In₂Ga₄Te₅Se in Cm, atomically thin sheet, 2-layer-thick film by r²SCAN+D3(BJ)+SOC → hole mass (harmonic mean over directions) 0.443 m_e
CsRbCd₂OSe₂ in P-1 by r²SCAN → hole mass (harmonic mean over directions) 0.720 m_e, energy of mixing from Cs2Cd2OSe2 and Rb2Cd2OSe2 in the C2/m structure 2.915 meV/atom
Ca2NF in Fd-3m by r²SCAN (remark: doubtful) → hole mass (harmonic mean over directions) 2.996 m_e
HfMoO₄ in I4₁/amd by r²SCAN → hole mass (harmonic mean over directions) 2.056 m_e, largest spin moment on one atom 1.447 μB
CsLiTiF₆ in P312 by MS-B86bl → hole mass (harmonic mean over directions) 2.816 m_e
AuGaS₂ in Ibam by rev-vdW-DF2 → hole mass (harmonic mean over directions) 0.236 m_e, shear modulus (Hill average) 16.43 GPa, Young's modulus (Hill average) 41.60 GPa, highest zone-centre vibration of the computed cell 375.7 cm⁻¹, Poisson's ratio (Hill average) 0.266
Sr₂Al₂O₅ in Ima2 by r²SCAN (remark: doubtful) → hole mass (harmonic mean over directions) 1.436 m_e
alpha-PbO2-type germania by SCAN → hole mass (harmonic mean over directions) 0.960 m_e
InAl3As4 in P1 by HSE06 → hole mass (harmonic mean over directions) 0.241 m_e
Zn₅SeTe₄ in I-4m2 by LDA → hole mass (harmonic mean over directions) 0.178 m_e
BaSr₄SnS₆ in C2/m by r²SCAN (remark: doubtful) → hole mass (harmonic mean over directions) 1.066 m_e
Pb₂Sn₂Se₂STe in Amm2 by rVV10 → hole mass (harmonic mean over directions) 0.169 m_e, highest zone-centre vibration of the computed cell 181.8 cm⁻¹